r²SCAN+rVV10 gives the hexagonal GaN(11-20)/CdO(100) interface, coincidence cell 2 a work of separation of 1.30 J/m², a shortest distance across of 1.97 Å and an interface dipole of 1.56 eV. r²SCAN+rVV10 predicts that the Ca2PI(10-11)/CuInS2(110) interface has a work of separation of 0.640 J/m², a shortest distance across of 2.56 Å and an interface dipole of -1.20 eV.